DFT results

With PBEsol on HSE06 geometries, we obtain for In on Ga's site next to interstitial F in wurtzite GaN [P63mc] (charge 0, spin 1/2, about C1 symmetry, nucleus: Ga with 4 N at 1.93 to 1.95 Å, 4.54 Å from the atom with the most spin) (remark: this charge is never the stable one) an e²qQ/h for ⁶⁹Ga of 3.47 MHz and a spin density integrated over the atom's Voronoi cell of 0.007 electrons.